DFT results

Within r²SCAN, wolframite-type MgWO4 (space group P2/c) (at 300 K) is found to have a lattice thermal conductivity of 7.5 W/(m K), an isotopically pure lattice thermal conductivity of 7.6 W/(m K), a lattice thermal conductivity in 100 nm grains of 5.3 W/(m K), a lattice thermal diffusivity of 2.7 mm²/s, an isochoric heat capacity of 2.73 MJ/(m³ K) and a heat capacity weighted anharmonic linewidth percent of frequency of 1.6.
Within r2SCAN+U, Bi2NiMnO6 (space group C2/c) is found to have a rms displacement at 298 K (Mn, a) of 0.059 Å, a rms displacement at 298 K (Mn, b) of 0.057 Å, a rms displacement at 298 K (Mn, c) of 0.057 Å, a rms displacement at 298 K (O, a) of 0.086 Å, a rms displacement at 298 K (O, b) of 0.084 Å and a rms displacement at 298 K (O, c) of 0.087 Å.
SrCu2O3 (space group Cmmm) (at 300 K) was studied in r²SCAN, where its median speed (heat carriers along the worst direction) equals 2.0 km/s and its median lifetime (heat carriers along the worst direction) equals 7.2 ps.
Within r²SCAN, BaZrTeO6 (space group P-31c) is found to have a rms displacement at 298 K (Ba, c) of 0.083 Å, a rms displacement at 298 K (Ba, perpendicular to c) of 0.112 Å, a rms displacement at 298 K (Zr, c) of 0.110 Å, a rms displacement at 298 K (Zr, perpendicular to c) of 0.073 Å, a rms displacement at 298 K (Te, c) of 0.083 Å and a rms displacement at 298 K (Te, perpendicular to c) of 0.070 Å.
Within HSE06 + SOC, n-type conduction in Ca2Pd(PO4)2 (space group C2/m) is found to have a Seebeck coefficient at 300 K (doping 1e+18 per cm³) of -736 μV/K, a Seebeck coefficient at 300 K (doping 1e+19 per cm³) of -537 μV/K, a Seebeck coefficient at 300 K (doping 1e+20 per cm³) of -338 μV/K and a Seebeck coefficient at 300 K (doping 1e+21 per cm³) of -130 μV/K.
aluminogermanate sodalite Na4Al3Ge3O12Cl was studied in r²SCAN, where its vibrational free energy (50 K) equals 73 meV/atom, its vibrational free energy (100 K) equals 71 meV/atom, its vibrational free energy (200 K) equals 61 meV/atom, its vibrational free energy (298 K) equals 44 meV/atom, its vibrational free energy (600 K) equals -43 meV/atom and its vibrational free energy (1000 K) equals -212 meV/atom.
N-type conduction in wurtzite MgSe was studied in PBEsol on HSE06 bands, where its drift mobility at 300 K (a) equals 310 cm²/(V s) and its drift mobility at 300 K (c) equals 280 cm²/(V s).
Holes in ZnGaAlTeSe3 (space group P1) was studied in r2SCAN + SOC, where its highest power factor over relaxation time (300 K) equals 11 ×10¹⁰ W/(m K² s), its highest power factor over relaxation time (600 K) equals 30 ×10¹⁰ W/(m K² s) and its highest power factor over relaxation time (900 K) equals 46 ×10¹⁰ W/(m K² s).
Within r²SCAN, CuAlTeSe (space group Cc) (remark: signs depend on the cell's orientation) is found to have an ions' part of the Pockels coefficient (r42) of -0.47 pm/V, an ions' part of the Pockels coefficient (r51) of 0.47 pm/V, an ions' part of the Pockels coefficient (r23) of -0.30 pm/V, an ions' part of the Pockels coefficient (r13) of 0.32 pm/V, an ions' part of the Pockels coefficient (r53) of 0.31 pm/V and an ions' part of the Pockels coefficient (r31) of -0.07 pm/V.
Within r2SCAN+U, Sr6InCr(BO3)6 (space group R-3) is found to have an energy above hull of 0.0 meV/atom and a density of 4.52 g/cm³.
Within r²SCAN, SrPd (space group Cmcm) is found to have a plasma energy of 1.9 eV, a root mean square Fermi speed of 0.39 ×10⁶ m/s, a coupling weighted logarithmic mean phonon energy of 9.3 meV, a coupling weighted root mean square phonon energy of 11 meV, a lambda times mean square phonon energy of 13 meV² and a phonon energy below which half of lambda lies of 10 meV.
Within HSE06 + SOC, n-type conduction in BaCaPb (space group Pnma) is found to have a highest power factor over relaxation time (300 K) of 7.3 ×10¹⁰ W/(m K² s), a highest power factor over relaxation time (600 K) of 16 ×10¹⁰ W/(m K² s) and a highest power factor over relaxation time (900 K) of 23 ×10¹⁰ W/(m K² s).
AlSnO3 (space group P-31m) (at 600 K) was studied in r²SCAN, where its median free path (heat carriers) equals 72 nm, its median speed (heat carriers) equals 3.7 km/s and its median lifetime (heat carriers) equals 16 ps.
Within r²SCAN, Mg3ReH7 (space group P63/mmc) (remark: has imaginary modes; without LO-TO splitting) is found to have a highest zone-center phonon of 1945 cm⁻¹.
Within r²SCAN, ZrF4 (space group P42/m) is found to have a percent change of axes for 1 percent of volume (a) of 0.35 and a percent change of axes for 1 percent of volume (c) of 0.30.
Within HSE06 + SOC, holes in Cs3CdH5 (space group I4/mcm) is found to have a Seebeck coefficient at 300 K (doping 1e+18 per cm³) of 467 μV/K, a Seebeck coefficient at 300 K (doping 1e+19 per cm³) of 273 μV/K, a Seebeck coefficient at 300 K (doping 1e+20 per cm³) of 108 μV/K and a Seebeck coefficient at 300 K (doping 1e+21 per cm³) of 32 μV/K.